Computed values

With DFT (PBEsol), we obtain for Au6In2Sn in No. 12 a DOS within ~0.4 eV of EF of 0.345 states/eV per atom.
Calculations on ordered Sr0.5Ca0.5AuSn in No. 164 with vdW-DF2 (remark: doubtful) yield a DOS within ~0.4 eV of EF of 0.390 states/eV per atom.
Calculations on PtTa2Te6 in No. 12 with HSE06 hybrid DFT yield a DOS within ~0.4 eV of EF of 0.191 states/eV per atom.
With HSE06 hybrid DFT, we obtain for Li substituting for Zn (LiZn) (site 1 of 2) in CrZn6 in No. 139 (site fraction 1/24) a DOS within ~0.4 eV of EF of 0.293 states/eV per atom, a spin polarization near EF of -1.32 %, a net spin magnetisation per cell of 0.181 Bohr magnetons and a maximum site-projected spin moment of 3.731 Bohr magnetons.
With r2SCAN meta-GGA, we obtain for Ru2Co3Ni5 in No. 156 a DOS within ~0.4 eV of EF of 1.106 states/eV per atom, a spin polarization near EF of -37.57 % and a maximum site-projected spin moment of 2.019 Bohr magnetons.
Calculations on Rh7Pt5 in No. 12 with SG4 yield a DOS within ~0.4 eV of EF of 1.537 states/eV per atom.
Calculations on Au substituting for Co (site 2 of 4) in Mg3HfCo8 in P3m1 (1 in 24) with DFT (PBEsol) yield a DOS within ~0.4 eV of EF of 1.096 states/eV per atom, a spin polarization near EF of -44.09 %, a net spin magnetisation per cell of 25.65 Bohr magnetons and a maximum site-projected spin moment of 1.389 Bohr magnetons.
With DFT (PBEsol), we obtain for ordered Ge0.75Sn0.25Pb in No. 8 a DOS within ~0.4 eV of EF of 0.229 states/eV per atom.
Calculations on Bi substituting for Ta (BiTa) (site 1 of 2) in 4Hb-tantalum diselenide (site fraction 1/16) with HSE06+D3(BJ) (remark: doubtful: the cells may differ in a second way, such as a distortion that only some of them made, so their differences needn't come from the stated change) yield a DOS within ~0.4 eV of EF of 0.358 states/eV per atom.
Calculations on Sr4AgPtPd6Al8 in I-42m with optPBE-vdW yield a DOS within ~0.4 eV of EF of 0.508 states/eV per atom.
With DFT (PBEsol), we obtain for a neutral V-on-Hf antisite in Hf2V3Rh in R-3m (24-atom cell) a DOS within ~0.4 eV of EF of 0.933 states/eV per atom.
Calculations on W2Al5 in P4/mbm with vdW-DF-cx yield a DOS within ~0.4 eV of EF of 0.441 states/eV per atom.
Calculations on B substituting for N (BN) (site 2 of 2) in Ti4AuN3 in No. 194 (dopant: B, 5.56%) with DFT (PBEsol) yield a DOS within ~0.4 eV of EF of 0.464 states/eV per atom.
With DFT (PBEsol), we obtain for AgZn4 in No. 12 a DOS within ~0.4 eV of EF of 0.280 states/eV per atom.
Calculations on Sb substituting for Te (site 1 of 4) in WTiMo2Te8 in P-6m2 (1 in 24) with HSE06 hybrid DFT yield a DOS within ~0.4 eV of EF of 0.217 states/eV per atom.
With DFT (PBEsol), we obtain for the neutral H interstitial (H_i) in Ti2NbSi6 in No. 21 (36-atom supercell) a DOS within ~0.4 eV of EF of 0.300 states/eV per atom.
With BLYP, we obtain for Ca2NiSn2 in No. 12 a DOS within ~0.4 eV of EF of 0.553 states/eV per atom.
With r2SCAN meta-GGA, we obtain for Ti substituting for Zr (TiZr) in ScZrP2 in No. 166 (site fraction 1/7) a DOS within ~0.4 eV of EF of 0.376 states/eV per atom.
With r²SCAN+SOC, we obtain for Ge substituting for Ga (GeGa) (8-fold site) in Zr5Ga4 in No. 193 (site fraction 1/16) a DOS within ~0.4 eV of EF of 0.828 states/eV per atom.
With r2SCAN meta-GGA, we obtain for Mg2CdY3PtCu2 in No. 38 a DOS within ~0.4 eV of EF of 0.796 states/eV per atom and a ΔH_mix relative to Mg3Y3PtCu2 (P-62m) and Cd3Y3PtCu2 (P-62m) of -8.806 meV atom⁻¹.
Calculations on Pd3Se8 in R-3 with DFT (PBEsol) yield a DOS within ~0.4 eV of EF of 0.484 states/eV per atom.
With DFT-LDA, we obtain for In substituting for Mg (InMg) in MgLa2Cu4Si3 in No. 115 (site fraction 1/4) a DOS within ~0.4 eV of EF of 0.399 states/eV per atom.
Calculations on W3VSe8 in No. 187 with TM yield a DOS within ~0.4 eV of EF of 0.162 states/eV per atom, a spin polarization near EF of -21.24 % and a maximum site-projected spin moment of 0.927 Bohr magnetons.
Calculations on HfFeIrGa in F-43m with DFT (PBEsol) yield a DOS within ~0.4 eV of EF of 0.308 states/eV per atom.